Simulation summary

Within r2SCAN+rVV10, the reaction AlMe3 → C3H8Al* + H* (by C-H scission; AlMe3 = trimethylaluminium) at a full inhibitor layer of bis(dimethylamino)dimethylsilane (bound by SiMe2(NMe2)2 → SiC6H17N2* + ½ H2; 1.9 per nm²) on bare Ru(0001) (1.57 nm² cell) (remark: an unconfirmed saddle; other bonds change too; the inhibitors move aside, over an unknown barrier) is found to have a reacting C-H distance at the transition state of 1.51 Å, a reacting H-Ru distance at the transition state of 1.62 Å and a reacting C-Ru distance at the transition state of 3.39 Å.